DFT results

Within PBEsol, the (100) face of strontium bismuth bromide (Sr₄BiBr₅) in C2/m, #12 (film 9.2 angstroms in thickness) is found to have a specific surface energy of 0.16 J/m2.
The (110) face of indium gallium telluride (In₂GaTe₃) in I4/mmm, #139 (film 12.1 angstroms in thickness) was studied in PET-OMAD-S (machine-learned potential), where its specific surface energy equals 0.17 J/m2.
The (11-20) surface of MnFe2Ni in P-6m2 (3.7 Å film) was studied in MEAM (force field), where its specific surface energy equals 2.04 J/m2.
Within PET-OMat-S (machine-learned potential), the (110) face of Ti-Cu-Ga compound Ti₄CuGa₅ in P4/m, #83 (film 17.5 angstroms in thickness) is found to have a specific surface energy of 1.82 J/m2.
the NbTi₂CN₂(110) surface in I4mm, #107 (film 4.3 angstroms in thickness) was studied in r2SCAN+SOC, where its specific surface energy equals 1.57 J/m2.
The (010) surface of CrMnSb2O8 in Cmmm (9.9 Å film) was studied in r2SCAN (remark: not the ground state), where its specific surface energy equals 0.64 J/m2.
Within PET-OMat-S (machine-learned potential), the SnTiS₃Se(110) surface in Imm2, #44 (film 5.0 angstroms in thickness) is found to have a specific surface energy of 0.22 J/m2.
The (100) face of Ta-Nb-Mo compound TaNb₆Mo₂ in C2/m, #12 (film 9.7 angstroms in thickness) was studied in MS1 (remark: doubtful: it includes the strain energy of another functional's geometry), where its specific surface energy equals 2.95 J/m2.
The (10-11) surface of Au6AgSn8 in R-3 (13.1 Å film) was studied in r2SCAN, where its specific surface energy equals 0.42 J/m2.
The (001) face of titanium indium carbide (Ti₄In₂C) in I4₁/amd, #141 (film 19.1 angstroms in thickness) was studied in r2SCAN+rVV10, where its specific surface energy equals 1.40 J/m2.
The (10-10) face of La-In-Sn compound La₆InSn₂ in P-62m, #189 (film 7.5 angstroms in thickness) was studied in LDA (remark: doubtful: it includes the strain energy of another functional's geometry), where its specific surface energy equals 1.01 J/m2.
Within PET-OMAD-S (machine-learned potential), the (100) face of Au-Sn compound AuSn in Pnma, #62 (film 13.0 angstroms in thickness) is found to have a specific surface energy of 0.72 J/m2.
Within HSE06, the (100) face of iron sulfide (Fe₃S) in I-4, #82 (film 8.9 angstroms in thickness) (remark: doubtful: it includes the strain energy of another functional's geometry) is found to have a specific surface energy of 0.33 J/m2.
The (11-20) surface of ScCuOS in R-3m (3.6 Å film) was studied in HSE06, where its specific surface energy equals 0.69 J/m2.
Within r2SCAN+SOC, the (100) surface of BaCuGe3 in I4mm (6.8 Å film) is found to have a specific surface energy of 0.69 J/m2.
the Zn₂Cd₂S₃Se(11-20) surface in R3m, #160 (film 8.0 angstroms in thickness) was studied in PBEsol, where its specific surface energy equals 0.40 J/m2.